DFT results

With DFT-r2SCAN, we obtain for CeW2Si2C (space group P4/mmm) a σ_abs/V for a small spherical nanoparticle in water at λ = 400–700 nm of 12 μm²/μm³ and a σ_abs/V for a small spherical nanoparticle in water at λ = 700–1350 nm of 5.3 μm²/μm³.
Calculations on Ba3SrAg4 (space group Pmm2) with DFT-r2SCAN yield a σ_abs/V for a small spherical nanoparticle in water at λ = 400–700 nm of 40 μm²/μm³ and a σ_abs/V for a small spherical nanoparticle in water at λ = 700–1350 nm of 8.3 μm²/μm³.
With DFT-r2SCAN, we obtain for V6CrSn (space group Pm-3) a σ_abs/V for a small spherical nanoparticle in water at λ = 400–700 nm of 11 μm²/μm³ and a σ_abs/V for a small spherical nanoparticle in water at λ = 700–1350 nm of 3.3 μm²/μm³.
With DFT-r2SCAN, we obtain for Y5Ir2Ag2 (space group Cmce) a σ_abs/V for a small spherical nanoparticle in water at λ = 400–700 nm of 20 μm²/μm³ and a σ_abs/V for a small spherical nanoparticle in water at λ = 700–1350 nm of 5.4 μm²/μm³.
With r2SCAN+rVV10, we obtain for Nb2IrS6 (space group C2/m) a σ_abs/V for a small spherical nanoparticle in water at λ = 400–700 nm of 7.1 μm²/μm³ and a σ_abs/V for a small spherical nanoparticle in water at λ = 700–1350 nm of 3.5 μm²/μm³.
Calculations on La3Pt2Ga9 (space group Immm) with DFT-r2SCAN yield a σ_abs/V for a small spherical nanoparticle in water at λ = 400–700 nm of 14 μm²/μm³ and a σ_abs/V for a small spherical nanoparticle in water at λ = 700–1350 nm of 4.0 μm²/μm³.
Calculations on BaPd2GaSn (space group P4/nmm) with DFT-r2SCAN yield a σ_abs/V for a small spherical nanoparticle in water at λ = 400–700 nm of 34 μm²/μm³ and a σ_abs/V for a small spherical nanoparticle in water at λ = 700–1350 nm of 4.3 μm²/μm³.
Calculations on LaCuAsP (space group I4/mmm) with DFT-r2SCAN yield a σ_abs/V for a small spherical nanoparticle in water at λ = 400–700 nm of 14 μm²/μm³ and a σ_abs/V for a small spherical nanoparticle in water at λ = 700–1350 nm of 6.4 μm²/μm³.
With DFT-r2SCAN, we obtain for Y2Pd4Ga3 (space group Cmce) a σ_abs/V for a small spherical nanoparticle in water at λ = 400–700 nm of 21 μm²/μm³ and a σ_abs/V for a small spherical nanoparticle in water at λ = 700–1350 nm of 5.5 μm²/μm³.
Calculations on Y2Rh3Pt (space group R-3m) with DFT-r2SCAN yield a σ_abs/V for a small spherical nanoparticle in water at λ = 400–700 nm of 13 μm²/μm³ and a σ_abs/V for a small spherical nanoparticle in water at λ = 700–1350 nm of 3.4 μm²/μm³.
With DFT-r2SCAN, we obtain for Tb4RhIn (space group F-43m) a σ_abs/V for a small spherical nanoparticle in water at λ = 400–700 nm of 15 μm²/μm³ and a σ_abs/V for a small spherical nanoparticle in water at λ = 700–1350 nm of 5.9 μm²/μm³.
With DFT-r2SCAN, we obtain for Ca3Zn4Sn2 (space group C2/m) a σ_abs/V for a small spherical nanoparticle in water at λ = 400–700 nm of 21 μm²/μm³ and a σ_abs/V for a small spherical nanoparticle in water at λ = 700–1350 nm of 3.3 μm²/μm³.